| crystal | space group | system | theory | remark | mean electron effective mass [electron masses] | observed |
|---|---|---|---|---|---|---|
| Ba2ZrPbO6 | No. 123 | +2% [001] uniaxial strain | DFT (PBEsol) | - | 0.19 | - |
| lead monosulfide | No. 225 | with the lattice vectors of BaS | DFT (PBEsol) | - | 0.19 | unstrained PbS (halite, Fm-3m): electron mass 0.16 m_e |
| ordered AlSe0.875S0.125 | No. 6 | - | r2SCAN+D3(BJ) | doubtful | 0.48 | - |
| ordered Ca0.5Sr0.5SnO3 | No. 123 | - | DFT (PBEsol) | - | 0.21 | - |
| bismuth(I) chloride | No. 12 | - | r2SCAN+rVV10 | - | 0.21 | - |
| ordered Mg0.5Cd0.5PbO2 | No. 107 | - | r2SCAN+rVV10 | - | 0.38 | - |
| HfSnSi2O8 | No. 119 | - | DFT (PBEsol) | - | 0.40 | - |
| HgZnGa4S8 | C2 | at 3 GPa | DFT (PBE) | - | 0.20 | - |
| ordered ScTa0.5Nb0.5O4 | No. 3 | +1.2% [100] uniaxial strain | DFT (PBEsol) | - | 1.96 | - |
| Be2YN2Cl | No. 187 | - | GLLB-SC | - | 1.15 | - |
| ferroelectric orthorhombic hafnium(IV) oxide | - | applied [100]–[010] shear of +1.5% | LAK | - | 2.03 | - |
| selenious anhydride | No. 26 | under biaxial strain of -1% in the (001) plane | PBE+D3(BJ) | doubtful | 1.08 | - |
| Si2As3PO14 | No. 1 | - | GLLB-SC | - | 0.56 | - |
| InGaO3 | No. 62 | - | r2SCAN meta-GGA | - | 0.20 | - |
| MgZn2O3 | R3 | at 15 GPa | DFT (PBEsol) | - | 0.24 | - |
| BaFe2TiO6 | No. 146 | - | DFT (PBEsol) | doubtful | 4.96 | - |
| ordered GeS0.25Se0.75 | No. 6 | - | rev-vdW-DF2 | - | 0.25 | - |
| Al2NP | No. 187 | - | DFT-LDA | - | 0.13 | - |
| AlGaN2 | P3m1 | -1% uniaxial strain along [1-100] | DFT-LDA | - | 0.25 | - |
| LaPbAlTiO6 | P42/mmc | -3% biaxial strain in the (001) plane, other dimensions held | DFT (PBEsol) | doubtful | 1.19 | - |
| ordered Mg0.125Cd0.125Zn0.75S | No. 111 | - | DFT (PBE) | - | 0.18 | - |
| ScBiAl2O6 | No. 146 | - | DFT (PBE) | - | 0.64 | - |
| Ca2SeSO2 | No. 160 | - | r2SCAN meta-GGA | - | 0.62 | - |
| vacancy-ordered double perovskite cesium titanium(IV) chloride | - | pressurized to 4 GPa | TPSS | - | 2.16 | - |
| hexagonal boron nitride | - | - | r2SCAN meta-GGA | - | 0.55 | - |
| PbSi4C5 | No. 160 | - | r2SCAN meta-GGA | - | 0.37 | - |
| YSc3In3N7 | No. 107 | applied [110]–[001] shear of +1.8% | DFT (PBE) | doubtful: the gap is so narrow that the bands may be inverted | 0.23 | - |
| zirconium(IV) silicate | No. 119 | - | DFT-LDA | doubtful | 1.07 | - |
| Pb3SrNb2O9 | P-3m1 | - | r2SCAN+rVV10 | - | 0.51 | - |
| PbTiO2Se | No. 99 | - | RPBE | doubtful | 0.89 | - |
| TiSi2C3 | No. 156 | - | DFT (PBE) | - | 0.73 | - |
| ordered In0.5Ga0.25Al0.25P | No. 8 | - | DFT (PBE) | - | 0.10 | - |